Computed values

## monoclinic SnTiNb2S8 in C2, #5, Sn-site Li, substituted fraction x = 1/4
rVV10 results
substitution energy: -1.61 eV

## Cu3Au-type Ni3Sn, Sn-site vanadium, substituted fraction x = 1/8
DFT-LDA results
substitution energy: -0.14 eV